First-principles data

[Hartree-Fock] Rb2SnPbAsBi (space group #6) (remark: doubtful: it includes the strain energy of another functional's geometry): relative energy taking the P3m1 atomic ordering with 0% unlike-species pairs as zero = -1.358 meV atom⁻¹
[MACE-MPA-0 (machine-learned potential)] WV3Si2C6 (space group #156), ordering with P3m1 symmetry, 17% of pairs unlike: relative energy taking the P3m1 atomic ordering with 0% unlike-species pairs as zero = -28.74 meV atom⁻¹